Calculated properties

Compound & Symmetry & System & Theory & Remark & Result & measured \\
\hline
tetragonal PbLa2Se4 (lead lanthanum selenide) & #122 & - & r2SCAN+rVV10 & - & mass per unit volume 7.04 g/cm³; energy relative to competing phases 9 meV per atom; cohesive energy 5.06 eV atom⁻¹ & - \\
orthorhombic BaCu2Te2 (barium copper telluride) & #62 & (210) surface plane & r2SCAN & - & ionization potential 4.16 eV & - \\
monoclinic AgZnGaS3 (silver zinc gallium sulfide) & #8 & - & r2SCAN & - & phononic thermal conductivity κph parallel to the crystallographic a axis at 300 K from the BTE at the r2SCAN level 2.68 W/(m·K); κ_lat,b (300 K, BTE, r2SCAN) 3.65 W/(m·K); κL along c at 300 K (r2SCAN-BTE) 2.67 W/(m·K); cutoff MFP giving half of the total lattice thermal conductivity at 300 K by the BTE with the r2SCAN meta-GGA 86.4 nm; directionally averaged lattice thermal conductivity κl at 300 K for a monoisotopic composition (Peierls–Boltzmann equation, r2SCAN) 3.10 W/(m·K); 4-phonon to total scattering rate ratio for heat-carrying modes (phonon BTE, r2SCAN, 300 K) 28.6 % & - \\
tetragonal Cr5SiB2 & #140 & - & r2SCAN & - & transport spin polarisation Pt (negative for minority spin) 0.00 %; lowest intraband plasma frequency over all polarization directions 1.32 eV; free-carrier plasma frequency along the direction where it is highest 2.08 eV; bulk resistivity times mean free path, ρ0λ 31.1 10⁻¹⁶ Ω m²; ρ0λ along the optimal transport axis 25.3 10⁻¹⁶ Ω m²; ρλ along the worst axis 57.0 10⁻¹⁶ Ω m² & - \\
K3LaTe2O9 & P63/mmc & - & G₀W₀@r2SCAN & - & calculated direct–fundamental quasiparticle gap difference (G₀W₀, electron–hole interaction neglected) 0.00 eV & - \\
tetragonal HfSn2O4 (hafnium tin oxide) & #135 & (110) surface plane & r2SCAN+rVV10 & - & ionization potential 4.71 eV & - \\
monoclinic MgSb4O9 & #13 & - & HSE06 & - & mean atomic volume 13.2 A^3/atom & - \\
tetragonal Ga2BiAs (gallium bismuth arsenide) & #122 & gap: HSE06 & Meep, on r2SCAN+rVV10 & - & mask's best-focus shift between two pitches 13.7 nm; image contrast of the mask's dense lines 92.2 % & - \\
zircon-type GdVO4 & - & - & Boltzmann equation in r2SCAN & without scattering by spins & κph anisotropy ratio (max/min, 300 K, r2SCAN-BTE) 1.24; minimum over directions of the lattice thermal conductivity κl at 300 K from r2SCAN Boltzmann transport 7.51 W/(m·K); κl,avg at T = 300 K (r²SCAN) 8.1 W/(m·K) & thermal conductivity 9.5 W/(m K) (single crystal, along c, undoped, approximate literature average) \\
β-Be3N2 & - & - & r2SCANh, of the electrons alone, at long wavelengths & - & birefringence δ 0.160; n 2.096 & - \\
ScTcSn4 & I4/mcm & - & r2SCAN & - & magnetic moment 0.00 μB per atom & - \\
triclinic RuMo2Se4 (ruthenium molybdenum selenide) & #2 & - & Boltzmann equation in r2SCAN+rVV10 & - & Wigner coherence term as a fraction of the total lattice thermal conductivity at 300 K (r2SCAN, Boltzmann transport) 0.67 %; κph anisotropy ratio (max/min, 300 K, r2SCAN-BTE) 1.24; minimum over directions of the lattice thermal conductivity κl at 300 K from r2SCAN Boltzmann transport 8.97 W/(m·K); average relative linewidth ⟨Γ/ω⟩ at 300 K from the r2SCAN phonon Boltzmann equation 0.48 %; mean phonon thermal conductivity κph at 300 K calculated using r2SCAN with van der Waals corrections 10.14 W/(m·K) & - \\
Ag2GaBO4 & I-4 & - & r2SCAN+rVV10 & - & calculated band gap 0.87 eV & - \\
hexagonal Zr-Ni-Sn compound Zr5NiSn3 & #193 & - & r2SCAN & - & mean atomic volume 21.1 A^3/atom & - \\
tetragonal ordered Mg0.5Zn0.5SnSb2 & #82 & - & r2SCAN+rVV10 & - & calculated band gap 0.43 eV & - \\
tetragonal Mg-Ag compound Mg5Ag3(101) slab & #140 & - & r2SCAN & - & surface formation energy 0.93 J m⁻² & - \\
tetragonal HfSb2 (hafnium antimonide) & #129 & (101) surface plane & r2SCAN+rVV10 & - & surface formation energy 0.89 J m⁻² & - \\
rhombohedral LiCa3RuO6 (lithium calcium ruthenium oxide) & #167 & - & HSE06 & - & calculated min. direct gap 2.85 eV & - \\
tetragonal CdBeSe2 (cadmium beryllium selenide) & #122 & temperature: 300 & r2SCAN & - & highest principal lattice thermal conductivity (LTC) at 300 K from an r2SCAN phonon BTE calculation 7.59 W/(m·K); directionally averaged lattice thermal conductivity κl at 300 K for a monoisotopic composition (Peierls–Boltzmann equation, r2SCAN) 7.36 W/(m·K); 4-phonon to total scattering rate ratio for heat-carrying modes (phonon BTE, r2SCAN, 300 K) 11.0 %; cutoff MFP giving half of the total lattice thermal conductivity at 300 K by the BTE with the r2SCAN meta-GGA 161.8 nm; phononic thermal conductivity κph parallel to the crystallographic a axis at 300 K from the BTE at the r2SCAN level 7.59 W/(m·K); κ_lat,b (300 K, BTE, r2SCAN) 7.59 W/(m·K) & - \\
orthorhombic SrBiO2Cl & #63 & - & rev-vdW-DF2 & - & mass per unit volume 6.05 g/cm³; energy relative to competing phases -46 meV per atom & - \\
orthorhombic Cd2ZnO3 (cadmium zinc oxide) & #44 & (010) surface plane & r2SCAN & - & surface formation energy 1.00 J m⁻² & - \\
monoclinic ZrV3O9 (zirconium vanadium oxide) & #15 & - & r2SCAN & - & formation enthalpy -2.79 eV atom⁻¹ & - \\
tetragonal Sc-Sn compound ScSn2 & #141 & - & Meep, on r2SCAN & - & polarization extinction ratio (PER) of the wire grid at 365 nm 31.4 dB; transmission of the wire grid at 365 nm 68 % & - \\
MoBe & Cmcm & (111) surface & r2SCAN & - & workfunction 4.81 eV & - \\